Simulation summary

HSE gives the Te(Si)-Ge(Si) complex in diamond cubic Si (Fd-3m) (charge +1, spin 1/2, about C3v symmetry, nucleus: Si with 4 Si at 2.35 to 2.36 Å, 3.61 Å from the atom with the most spin, mean of 3 alike) (remark: probably depends on the cell's size; sensitive to the k-mesh; the isotropic part lacks core polarization) a ²⁹Si isotropic hyperfine coupling constant of -5.48 MHz and an axial component b of the ²⁹Si hyperfine tensor (A∥ = a + 2b) of 0.27 MHz.

PBEsol on HSE06 geometries predicts that the Ag(i) defect in 4H-SiC (P63mc) (4H polytype, charge 0, spin 1/2, about Cs symmetry, nucleus: Si with 4 C at 1.87 to 1.90 Å and 1 Si at 2.55 Å, 2.55 Å from the atom with the most spin, mean of 2 alike) (remark: this charge is never the stable one; the isotropic part lacks core polarization) has a ²⁹Si isotropic hyperfine coupling constant of -30.3 MHz and an axial component b of the ²⁹Si hyperfine tensor (A∥ = a + 2b) of -0.82 MHz.